First-principles data

Crystal  Symmetry  System  Theory  Remark  Result  experiment
In5N4  No. 166  lattice parameters set to Sc5N4 values  vdW-DF3-opt1  -  DOS near EF (about ±0.2 eV) 0.068 states/eV per atom  -
Zn4SSeTe2  No. 8  +3% strain along [010], no Poisson relaxation  Stillinger-Weber (force field)  without LO-TO splitting  highest-frequency Γ mode without LO–TO splitting 397 cm⁻¹  -
GaB3Sb2As2  No. 8  ε_[010] = -1%, uniaxial  GGA-PBEsol  -  average volume per atom 18 Å3/atom  -
Sc2B2O4SeS  No. 8  -  r2SCAN+D3(BJ)  -  conduction-band effective mass 1.55 m₀  -
CaZn5Te6  No. 162  -  r2SCAN+SOC  doubtful: the cell and its end members may not have kept one structure  alloy formation enthalpy from the P63/mmc parent compounds CaTe and ZnTe 42.62 meV per atom  -
MgBeZn2S4  No. 156  -  GGA-PBEsol  -  ΘD (elastic) 382.5 K  -
In2BiSbS6  No. 31  -  r2SCAN+D3(BJ)-ATM  -  alloy formation enthalpy from the Pnma parent compounds InSbS3 and InBiS3 2.625 meV per atom  -
GeSi7  No. 8  (001) biaxial strain, ε = -0.8%  GGA-PBEsol  -  average volume per atom 20 Å3/atom  -
NbW3Ti2C3  P3m1  -  r2SCAN-L  -  DOS near EF (about ±0.2 eV) 0.443 states/eV per atom  -
Au2CdZn3AlGaS8  No. 1  -  BLYP+D3  -  enthalpy of formation -1.0 eV/atom  -
Ga2AsSb  No. 156  6 GPa  r2SCAN0  -  calculated VBM–CBM gap 1.1 eV  GaAs0.5Sb0.5 (alloy, F-43m) at ambient pressure: band gap = 0.81 eV
KTlO2  No. 164  -  GGA-PBEsol  -  K0 78 GPa  -